When Ga5P4As (I-4m2) is calculated with r²SCAN+SOC, the calculated direct gap E$_g$,dir is 1.690 eV. Experimentally, GaP0.8As0.2 (alloy, F-43m) has a smallest direct gap of 2.44 eV (polycrystal, 1e+17 carriers per cm³, 300 K, electroreflectance).

When barium metatantalate (P-31m) ((11-20)-plane biaxial strain: -3%) is calculated with DFT-PBEsol, the low-frequency dielectric constant is 16. Measurements on BaTa2O6 (phase not stated) find a static permittivity of 22 (film, sputtered).

When SnSe2 (R-3m) (at 4.5 GPa) is calculated with r²SCAN+rVV10, the volume change is -10.54 %.

We ran OFR2 on SrYAl$_4$ (F-43m) (+1% equibiaxial strain in (110), other strain components zero) and found that its electronic DOS in a window of about ±0.2 eV centered on the Fermi energy is 0.573 states/eV per atom, its energy relative to the unstrained structure is 1.800 meV per atom and its average in-plane stress (tensile positive) is 1.587 GPa.

When Zr$_2$FePd (P4/mmm) is calculated with DFT-HSE06, the electronic DOS in a window of about ±0.4 eV centered on the Fermi energy is 0.619 states/eV per atom, the spin polarization near E$_F$ is -5.07 % and the largest local spin magnetic moment μ$_{spin}$ is 2.867 μ_B.

When YNi$_3$Cu$_2$ (P6/mmm) ((0001)-plane biaxial strain: +0.75%) is calculated with DFT-HSE06, the lowest zone-centre optic mode frequency (negative when imaginary) is 44.62 cm-1.

We ran PBEsol+U on magnesium tantalate (Amm2) (remark: doubtful) and found that its electron effective mass is 1.48 m₀.

We ran DFT-PBEsol on Rh$_2$AlB$_2$ (I4/mmm) and found that its electronic DOS in a window of about ±0.2 eV centered on the Fermi energy is 0.356 states/eV per atom, its direction-averaged ω$_p$ is 4.305 eV, its in-plane Drude plasma frequency is 4.910 eV, its unscreened plasma frequency along c is 2.719 eV, its directionally averaged resistivity–mean free path product is 12.06 10⁻¹⁶ Ω m² and its resistivity–mean free path product in the basal plane is 9.168 10⁻¹⁶ Ω m².

We ran DFT-HSE06 on TiPd$_2$ (I4/mmm) (-1% uniaxial deformation along [001]) and found that its lowest zone-centre optic mode frequency (negative when imaginary) is 140.3 cm-1.

We ran DFT (LDA) on ZrTiAg (I4mm) (+2% [100] uniaxial strain, lateral dimensions fixed) and found that its electronic DOS in a window of about ±0.2 eV centered on the Fermi energy is 0.741 states/eV per atom and its average electron speed at the Fermi level is 3.107 10⁵ m/s.

When RhAs2 (P21/c) is calculated with DFT (LDA), the cell volume per atom is 17 Å^3/atom.

We ran DFT-HSE06 on In$_2$GaF$_5$ (I4mm) (+2% uniaxial deformation along [110]) and found that its calculated direct gap E$_g$,dir is 3.503 eV.

When TeOS (P2$_1$/m) is calculated with MACE-MPA-0+D3(BJ) (machine-learned potential) (remark: doubtful: it relaxed to a cell whose proportions differ from the given one's by over 8%), the cell volume per atom is 20 Å^3/atom.

We ran PET-OMAD-S (machine-learned potential) on PdAg (Pmmn) and found that its ΔH$_f$ is 0.0 eV/atom.

When MoSi$_2$C$_3$ (P3m1) is calculated with DFT-PBEsol, the electronic DOS in a window of about ±0.2 eV centered on the Fermi energy is 0.242 states/eV per atom, the polycrystalline shear modulus in the Voigt-Reuss-Hill approximation is 125.3 GPa, the polycrystalline Young's modulus (Hill) is 317.0 GPa, the C11 is 426.7 GPa, the C12 is 133.0 GPa and the C13 is 107.0 GPa.

When Ga$_4$NAs$_3$ (Pmm2) (with the lattice vectors of Ga$_4$NP$_3$) is calculated with DFT-r2SCAN, the electronic DOS in a window of about ±0.2 eV centered on the Fermi energy is 0.021 states/eV per atom.